Computed values

- Mo diffusion along the (21-31) twin boundary in hcp Ru: RPBE (remark: the same calculation in r2SCAN missed its lab check) excess energy of Mo on a substitutional site over the most favorable Mo configuration there 0.00 eV, relative stability of the Mo_Ru–V_Ru pair (energy above the most stable Mo state there) 1.24 eV, ΔE of the Mo interstitial or interstitialcy vs. the most stable Mo configuration there 1.55 eV